* hexagonal dilithium peroxide (11-20), thickness t = 7.9 Å: HSE06@PBE E_vac − E_CBM 1.90 eV
* wurtzite zinc telluride (10-10), thickness t = 14.8 Å: PBE (remark: doubtful: it includes the strain energy of another functional's geometry) surface energy σ 0.21 J/m2 [experiment: ZnTe (F-43m): surface energy = 0.56 J/m² ((110) face, fracture energy, fracture experiments)]
* body-centered tetragonal carbon (101), 4.3 Å thick hydrogen-passivated film: SCC-DFTB+LJ (tight binding) calculated smallest valence-to-conduction band gap at the same k-point 8.340 eV [experiment: bulk C (diamond, Fd-3m): smallest direct gap = 7.3 eV (298 K)]
* In2GaSe2S (Cm): SevenNet-l3i5+D3(BJ) (machine-learned potential) E_f -0.54 eV per atom
* orthorhombic Y3Sc3FeP2 (Amm2, No. 38): r2SCAN volume 21.1 Å^3/atom
* orthorhombic magnesium diselenite (Pbcn, No. 60), In_Se, 1 out of 8: PBE total magnetic moment per cell 1 μB, maximum spin magnetic moment on a single atom 0.167 μB
* tetragonal LiO4I (I4_1/a, No. 88), 2D slab, 5L: LDA E_vac − E_CBM 7.20 eV
* α-anhydrous magnesium chloride, 2D slab, 1 layer thick: HSE06@PBE calculated smallest valence-to-conduction band gap at the same k-point 7.449 eV [experiment: bulk MgCl2 (R-3m): band gap = 9.2 eV]